We ran r2SCAN+rVV10 on BiZn2RhO5 [Pmc21, No. 26] and found that its calculated band gap is 0.3 eV.